DFT results

DFT (PBEsol) gives a neutral C monovacancy (V_C) (next to 1 Si and 3 W) in WSiC2 [P3m1] (36-atom simulation cell) a density of electronic states g(E) within roughly 0.4 eV on either side of the Fermi level of 0.289 states/eV per atom.